DFT results

Formula & Case & Functional & Remark & Result \\
\hline
perovskite BaTiO3 with 1 Y for Ti and 1 Ta for Ti in 8 formula units & lowest arrangement found, stress-free, space group Cm & DD-PBE0 on r²SCAN+rVV10 geometries & not checked against measurements & calculated band gap E$_g$ 3.8 eV \\
cubic rocksalt (B1) GaN with magnesium and titanium substituting 12.5% and 12.5% of the cations, respectively & σ = 0, single SQS configuration, Ga$_{36}$Mg$_6$Ti$_6$N$_{48}$ & LDA & the same calculation in HSE06 missed its lab check & calculated band gap E$_g$ (counting any defect levels) 1.6 eV \\
Lu+Ta co-substituted HfO$_2$ with the tetragonal P42/nmc structure (cation-site fractions: 3.12% Lu, 3.12% Ta) & σ = 0, single SQS configuration, Hf$_{30}$LuTaO$_{64}$ & r²SCAN+rVV10 & not checked against measurements & calculated band gap E$_g$ (counting any defect levels) 4.4 eV \\
t-Hf$_{0.5}$Zr$_{0.5}$O$_2$:Ca (P42/nmc) with 3.12% Ca on the cation sublattice and 1.56% charge-compensating V_O on the O sublattice & film constrained in plane to the (111) net of the polar phase, biaxially strained by +1%, own lowest-energy orientation, alloy modeled by one Zr$_{16}$Hf$_{15}$CaO$_{63}$ SQS & r²SCAN+rVV10 & not checked against measurements & calculated band gap E$_g$ (counting any defect levels) 4.5 eV \\
Mn-doped monoclinic HfO$_2$ (P21/c) with Mn on 9.38% of cation sites and charge-compensating vacancies on 4.69% of O sites & σ = 0, single SQS configuration, Hf$_{29}$Mn$_3$O$_{61}$ & r²SCAN+rVV10 & not checked against measurements & calculated band gap E$_g$ (counting any defect levels) 1.8 eV \\
SrHfO$_3$ (perovskite, 8 f.u.) with Mg-for-Hf substitution (×1) and O vacancy (×1) & energetically preferred among sampled configurations, mechanically free, P1 structure & LDA & not checked against measurements & calculated band gap E$_g$ 3.1 eV \\
Pca2_1 HfO$_2$:La with 6.25% La on the cation sublattice and 1.56% compensating plus 1.56% uncompensated V_O on the O sublattice & σ = 0, single SQS configuration, Hf$_{30}$La$_2$O$_{62}$ & LDA & not checked against measurements & calculated band gap E$_g$ (counting any defect levels) 0.2 eV \\
a bilayer of α-In2Se3-type In2S3 (fourfold side down) in AbBcA CbBaC stacking & sites lettered from the bottom, anions in capitals & HSE06 on r²SCAN+rVV10 geometries & not checked against measurements; a layer's own planes slip at some shifts, so it may keep its form only by symmetry & calculated band gap E$_g$ 0.4 eV \\
Fe-doped monoclinic Hf$_{0.5}$Zr$_{0.5}$O$_2$ (P21/c) with Fe on 18.8% of cation sites and charge-compensating vacancies on 4.69% of O sites & σ = 0, single SQS configuration, Hf$_{13}$Zr$_{13}$Fe$_6$O$_{61}$ & HSE06 & not checked against measurements; an electronic state is unsure & calculated band gap E$_g$ (counting any defect levels) 3.4 eV \\
Er-doped rocksalt AlN with 16.7% of the cation sites substituted & σ = 0, single SQS configuration, Al$_{40}$Er$_8$N$_{48}$ & r2SCAN & the same calculation in HSE06 missed its lab check; 4f levels left out & calculated band gap E$_g$ (counting any defect levels) 2.6 eV \\
layered hexagonal (held flat) AlN with Ca on 33.3% of the cation sites and Ta on 16.7% of the cation sites & stress-free, one quasi-random Al24Ca16Ta8N48 cell & HSE06 on r²SCAN+rVV10 geometries & this method missed its lab check & calculated band gap E$_g$ (counting any defect levels) 2.5 eV \\
rutile TiO2 with 1 Zr for Ti in 8 formula units & (110) film at -2% biaxial strain, space group Imm2 & DD-PBE0 on r²SCAN+rVV10 geometries & not checked against measurements; for one orientation of the dopants & calculated band gap E$_g$ 3.2 eV \\
wurtzite AlN with Hf on 2.08% of the cation sites and C on 2.08% of the anion sites & σ = 0, single SQS configuration, Al$_{47}$HfCN$_{47}$ & HSE06 & this method missed its lab check & calculated band gap E$_g$ (counting any defect levels) 5.1 eV \\
Sr-doped polar orthorhombic Hf$_{0.5}$Zr$_{0.5}$O$_2$ (Pca2₁) with Sr on 3.12% of cation sites and charge-compensating vacancies on 1.56% of O sites & (111) thin film under +2% biaxial strain, one quasirandom Zr$_{16}$Hf$_{15}$SrO$_{63}$ supercell & HSE06 on r²SCAN+rVV10 geometries & not checked against measurements & calculated band gap E$_g$ (counting any defect levels) 5.1 eV \\
polar orthorhombic (Pca21) Hf0.5Zr0.5O2 with La on 6.25% of the cation sites and Ta on 6.25% of the cation sites & stress-free, one quasi-random Hf14Zr14La2Ta2O64 cell & r2SCAN & not checked against measurements & calculated band gap E$_g$ (counting any defect levels) 4.1 eV \\
rutile TiO2 with 1 Al for Ti and 1 Ta for Ti in 8 formula units & lowest arrangement found, (110) film clamped to the lattice of MoO2, space group Cm & DD-PBE0 on r²SCAN+rVV10 geometries & not checked against measurements; for one orientation of the dopants & calculated band gap E$_g$ 3.6 eV \\